Computed values

r2SCAN molecular dynamics predicts that the recoil ejection of F from the surface of rearranged form of bare monoclinic HfO2(001), then modified (O replaced by 2 F: 8.5 per nm²) (kick along the outward normal to the F atom, which has 3 F-Hf bonds to the surface and lies 2.54 Å below the highest atom, 1.06 nm² cell at 0 K, one trajectory after a recoil of 16.88 eV) has a maximum restoring force on the F atom of 10.49 eV/Å, a displacement of F along the outward surface normal at the maximum restoring force of 1.61 Å, a polar ejection angle θ as the F clears the surface of 45 deg, a lateral kinetic energy of the F atom as it clears the surface of 1.04 eV, a slab kinetic energy as the F atom clears the surface of 5.31 eV and a max. displacement in the slab as the F gets clear of 2.31 Å.

r2SCAN molecular dynamics predicts that the recoil ejection of F from the surface of fluorinated bixbyite In2O3(111), with 3.4 bridging F per nm² (kick along the outward normal to the F atom, which has 2 F-In bonds to the surface and is outermost, 1.78 nm² cell at 0 K, one trajectory after a recoil of 5.29 eV) (remark: the fragment may still share charge with the slab where its flight was stopped) has a maximum restoring force on the F atom of 2.38 eV/Å, a displacement of F along the outward surface normal at the maximum restoring force of 0.89 Å, a polar ejection angle θ as the F clears the surface of 10 deg, a lateral kinetic energy of the F atom as it clears the surface of 0.03 eV, a slab kinetic energy as the F atom clears the surface of 0.34 eV and a max. displacement in the slab as the F gets clear of 0.31 Å.

r2SCAN molecular dynamics predicts that the recoil ejection of F from the surface of MgO(100) with each replaced O exchanged for 2 F, 2.8 per nm², starting from the bare surface (kick along the outward normal to the F atom, which has 4 F-Mg bonds to the surface and lies 2.01 Å below the highest atom, 1.41 nm² cell at 0 K, one trajectory after a recoil of 17.41 eV) has a maximum restoring force on the F atom of 7.65 eV/Å, a displacement of F along the outward surface normal at the maximum restoring force of 1.25 Å, a polar ejection angle θ as the F clears the surface of 42 deg, a lateral kinetic energy of the F atom as it clears the surface of 2.52 eV, a slab kinetic energy as the F atom clears the surface of 2.07 eV and a max. displacement in the slab as the F gets clear of 1.06 Å.

r2SCAN molecular dynamics predicts that the recoil ejection of F from the surface of initially bare Al(110), then modified (added F: 17.8 per nm²) (kick along the outward normal to the F atom, which has 2 F-Al bonds to the surface and is outermost, 0.90 nm² cell at 0 K, one trajectory after a recoil of 10.02 eV) (remark: the fragment may still share charge with the slab where its flight was stopped) has a maximum restoring force on the F atom of 4.45 eV/Å, a displacement of F along the outward surface normal at the maximum restoring force of 0.71 Å, a polar ejection angle θ as the F clears the surface of 1 deg, a lateral kinetic energy of the F atom as it clears the surface of 0.00 eV, a slab kinetic energy as the F atom clears the surface of 0.86 eV and a max. displacement in the slab as the F gets clear of 0.61 Å.